BiGaSbO6 (P-31c, #163)
functional: r2SCAN
quadrupole coupling size (Ga): 9.56 MHz
highest NQR line (Ga): 4.78 MHz
field gradient Vzz (Sb): 5.43 ×10²¹ V/m²
field gradient's asymmetry (Sb): 0.00
quadrupole coupling size (Sb): 71.3 MHz
highest NQR line (Sb): 21.4 MHz

La2ZnScS5 (Cmc2_1, #36)
functional: r2SCAN
quadrupole coupling size (Sc): 2.20 MHz
highest NQR line (Sc): 0.451 MHz